Simulation summary

With SevenNet-0 (machine-learned potential), we obtain for Ga2CrTeO8 in Cmmm a volume of 10.7 Å³ per atom.